Calculated properties

[PBEsol ΔSCF on r²SCAN+rVV10 geometries] hydroxylated monoclinic HfO2(-111) slab carrying 2.3 terminal OH groups, 2.3 bridging OH groups and 2.3 H2O molecules per square nanometer of surface, C atom (in C9H17N2Zr; bonded to 3 H and N; one of 4 alike) of the adsorbed product of the step O-H* + ZrCp(NMe2)3 → O-Zr(C5H5)(NMe2)2* + HNMe2, surface coverage 0.76 nm⁻² (remark: its lab check passed, but had no case like this; the product may have lower forms): core-level C 1s binding energy (from the vacuum level of the adsorbate-free surface, calibrated to one measured line) = 290.00 eV